Calculated properties

With HSE06, we obtain for AgSc3CdMg (I4/mmm) (-1% biaxial strain in the (110) plane) a density of states within about 0.4 eV of the Fermi energy of 0.588 states/eV per atom, a strain energy of 1.546 meV atom⁻¹ and a mean biaxial stress (tension positive) of -1.063 GPa.

Calculations on VTa2Hf3N6 (P3m1) with TM (remark: doubtful) yield a density of states within about 0.4 eV of the Fermi energy of 0.354 states/eV per atom.

Calculations on Nb6PbSe16 (Amm2) with r²SCAN yield a density of states within about 0.4 eV of the Fermi energy of 0.425 states/eV per atom.

With r²SCAN, we obtain for Ir4Fe (C2/m) (-3% biaxial strain in the (001) plane, other dimensions held) a density of states within about 0.4 eV of the Fermi energy of 0.717 states/eV per atom and a largest local magnetic moment (spin contribution) of 2.888 Bohr magnetons.